Simulation summary

amorphous In-Zn-O with In:Zn = 1:5, Zn atom (bonded to 4 O; 3.71 Å from the defect) at an O vacancy holding one H (charge +1; as H on metal; the missing O was bonded to 2 In and 2 Zn; nearest metals Zn at 1.9 Å, In at 2.2 Å, In at 2.4 Å, Zn at 2.7 Å and Zn at 3.6 Å) by LAK on r2SCAN geometries (remark: such values missed their lab check; a learned potential made the glass) → QCC C_Q for Zn-67 -23.0 MHz
amorphous Ga-Zn-O with Ga:Zn = 1:2, Zn atom (bonded to 5 O; to 4 O without the defect; 2.61 Å from the defect) at interstitial H (charge +1; as a hydroxyl; nearest metals Ga at 2.4 Å, Zn at 2.5 Å, Zn at 2.6 Å, Zn at 2.8 Å and Ga at 2.9 Å) by HSE06 on r2SCAN geometries (remark: such values missed their lab check; a learned potential made the glass; includes a lasting rearrangement of the glass; the sign means little, as η is near 1) → QCC C_Q for Zn-67 21.4 MHz
amorphous Ga-Zn-O with Ga:Zn = 2:1, Zn atom (bonded to 4 O; 3.61 Å from the defect) at interstitial H (charge +1; as a hydroxyl; nearest metals Ga at 2.4 Å, Zn at 2.5 Å, Ga at 2.5 Å, Ga at 2.6 Å and Zn at 3.3 Å) by r2SCAN (remark: such values missed their lab check; a learned potential made the glass; the sign means little, as η is near 1) → QCC C_Q for Zn-67 27.7 MHz, EFG asymmetry parameter η 0.92
amorphous In-Zn-O with In:Zn = 1:2, Zn atom (bonded to 4 O; 3.22 Å from the defect) at an O vacancy (charge 0; the missing O was bonded to 3 Zn; nearest metals Zn at 1.5 Å, Zn at 1.7 Å, Zn at 1.7 Å, Zn at 2.9 Å and Zn at 3.2 Å) by r2SCAN (remark: such values missed their lab check; a learned potential made the glass) → QCC C_Q for Zn-67 30.6 MHz, EFG asymmetry parameter η 0.24
amorphous InGaZnO_x (In/Ga/Zn molar ratio 5/1/6), Zn atom (bonded to 4 O; 3.75 Å from the defect) at an O vacancy with one H 2.7 Å away (charge -1; as H on metal; the missing O was bonded to 2 In and 2 Zn; the metals nearest to the vacant site are In at 1.7 Å, Zn at 1.9 Å, In at 2.0 Å, Zn at 2.7 Å and Ga at 3.6 Å) by HSE06 on r2SCAN geometries (remark: such values missed their lab check; a learned potential made the glass; it may ionize in a larger cell; metals trap two of the electrons, and in HSE06 such forms are almost never as stable as charge +1) → QCC C_Q for Zn-67 17.3 MHz
amorphous In-Zn-O with In:Zn = 1:3, Zn atom (bonded to 4 O; 2.84 Å from the defect) at an O vacancy with one H 2.5 Å away (charge -1; as H on metal; the missing O was bonded to 1 In and 3 Zn; the metals nearest to the vacant site are Zn at 1.5 Å, Zn at 1.7 Å, In at 2.1 Å, Zn at 2.1 Å and Zn at 3.1 Å) by r2SCAN (remark: such values missed their lab check; a learned potential made the glass; it may ionize in a larger cell; metals trap two of the electrons, and in HSE06 such forms are almost never as stable as charge +1; the sign means little, as η is near 1) → QCC C_Q for Zn-67 17.9 MHz, EFG asymmetry parameter η 0.93
amorphous InGaZnO_x (In/Ga/Zn molar ratio 1/3/6), Zn atom (bonded to 4 O; 3.59 Å from the defect) at an O vacancy holding one H (charge -1; as H on metal; the missing O was bonded to 1 Ga and 2 Zn; nearest metals Ga at 1.8 Å, Zn at 1.9 Å, Zn at 2.5 Å, Ga at 2.9 Å and Zn at 3.4 Å) by HSE06 on r2SCAN geometries (remark: such values missed their lab check; a learned potential made the glass; it may ionize in a larger cell; metals trap two of the electrons, and in HSE06 such forms are almost never as stable as charge +1) → QCC C_Q for Zn-67 -18.0 MHz
amorphous InGaZnO4 of low density (4.75 g/cm³), Zn atom (bonded to 4 O; 3.44 Å from the defect) at an O vacancy with one H 4.3 Å away (charge +1; as H on metal; the missing O was bonded to 2 In and 1 Ga; the metals nearest to the vacant site are Ga at 1.9 Å, In at 2.4 Å, In at 2.9 Å, Zn at 3.3 Å and Zn at 4.0 Å) by HSE06 on r2SCAN geometries (remark: such values missed their lab check; a learned potential made the glass) → QCC C_Q for Zn-67 -32.6 MHz
amorphous Ga-Zn-O with Ga:Zn = 1:1, Zn atom (bonded to 5 O at 1.90 to 2.40 Å), defect-free, quenched sample 5 by LAK on r2SCAN geometries (remark: such values missed their lab check; a learned potential made the glass) → QCC C_Q for Zn-67 28.1 MHz
amorphous In-Ga-Zn oxide (In:Ga:Zn = 1:3:2), Zn atom (bonded to 4 O; 2.53 Å from the defect) at an O vacancy with one H 2.6 Å away (charge -1; as H on metal; the missing O was bonded to 1 Ga and 3 Zn; the metals nearest to the vacant site are Ga at 1.5 Å, Zn at 1.7 Å, Zn at 1.8 Å, Zn at 3.0 Å and Ga at 3.3 Å) by LAK on r2SCAN geometries (remark: such values missed their lab check; a learned potential made the glass; metals trap two of the electrons, and in HSE06 such forms are almost never as stable as charge +1; the sign means little, as η is near 1) → QCC C_Q for Zn-67 21.9 MHz
amorphous InGaZnO_x (In/Ga/Zn molar ratio 2/1/3), Zn atom (bonded to 3 O; to 4 O without the defect; 3.46 Å from the defect) at an O vacancy holding two H (charge +2; as one H on metal and a hydroxyl; the missing O was bonded to 2 In and 2 Zn; nearest metals In at 2.1 Å, In at 2.2 Å, Zn at 2.6 Å, Zn at 3.1 Å and Zn at 3.2 Å) by LAK on r2SCAN geometries (remark: such values missed their lab check; a learned potential made the glass) → QCC C_Q for Zn-67 51.0 MHz
amorphous In-Ga-Zn oxide (In:Ga:Zn = 1:1:2), Zn atom (bonded to 4 O; 3.09 Å from the defect) at an O vacancy holding one H (charge +1; as H on metal; the missing O was bonded to 2 Ga and 1 Zn; nearest metals Ga at 1.8 Å, Zn at 2.2 Å, Ga at 2.9 Å, Zn at 3.1 Å and Zn at 3.2 Å) by LAK on r2SCAN geometries (remark: such values missed their lab check; a learned potential made the glass; includes a lasting rearrangement of the glass) → QCC C_Q for Zn-67 -16.0 MHz
amorphous Ga-Zn oxide (Ga:Zn = 1:5), Zn atom (bonded to 4 O; 3.16 Å from the defect) at an O vacancy (charge 0; the missing O was bonded to 4 Zn; nearest metals Zn at 1.6 Å, Zn at 1.7 Å, Zn at 1.9 Å, Zn at 2.4 Å and Zn at 3.1 Å) by HSE06 on r2SCAN geometries (remark: such values missed their lab check; a learned potential made the glass; the sign means little, as η is near 1) → QCC C_Q for Zn-67 -17.7 MHz
amorphous InGaZnO_x (In/Ga/Zn molar ratio 1/4/1), Zn atom (bonded to 5 O at 1.90 to 2.33 Å), defect-free, quenched sample 8 by r2SCAN with semicore states (remark: such values missed their lab check; a learned potential made the glass) → QCC C_Q for Zn-67 41.1 MHz
amorphous In-Zn-O with In:Zn = 2:1, Zn atom (bonded to 3 O and 1 H; to 4 O without the defect; 1.72 Å from the defect) at an O vacancy holding one H (charge +1; as H on metal; the missing O was bonded to 2 In and 2 Zn; nearest metals Zn at 1.8 Å, Zn at 2.0 Å, In at 2.1 Å, In at 3.0 Å and In at 3.7 Å) by LAK on r2SCAN geometries (remark: such values missed their lab check; a learned potential made the glass; includes a lasting rearrangement of the glass) → QCC C_Q for Zn-67 21.1 MHz
amorphous In-Ga-Zn oxide (In:Ga:Zn = 10:1:1), Zn atom (bonded to 5 O; 3.84 Å from the defect) at an O vacancy (charge 0; the missing O was bonded to 3 In and 1 Ga; nearest metals Ga at 1.7 Å, In at 1.9 Å, In at 2.4 Å, In at 2.9 Å and In at 3.5 Å) by LAK on r2SCAN geometries (remark: such values missed their lab check; a learned potential made the glass) → QCC C_Q for Zn-67 15.7 MHz
amorphous InGaZnO_x (In/Ga/Zn molar ratio 5/1/3), Zn atom (bonded to 5 O at 1.98 to 2.10 Å), defect-free, quenched sample 6 by LAK on r2SCAN geometries (remark: such values missed their lab check; a learned potential made the glass; the sign means little, as η is near 1) → QCC C_Q for Zn-67 -12.3 MHz
amorphous InGaZnO_x (In/Ga/Zn molar ratio 2/3/1), Zn atom (bonded to 4 O; 2.19 Å from the defect) at an O vacancy (charge 0; the missing O was bonded to 1 In, 1 Ga and 1 Zn; nearest metals In at 1.8 Å, Ga at 2.0 Å, Zn at 2.2 Å, In at 3.3 Å and In at 3.5 Å) by LAK on r2SCAN geometries (remark: such values missed their lab check; a learned potential made the glass; includes a lasting rearrangement of the glass) → QCC C_Q for Zn-67 -15.2 MHz
amorphous In-Zn oxide (In:Zn = 5:1), Zn atom (bonded to 4 O at 1.92 to 2.22 Å), defect-free, quenched sample 5 by r2SCAN with semicore states (remark: such values missed their lab check; a learned potential made the glass) → QCC C_Q for Zn-67 28.1 MHz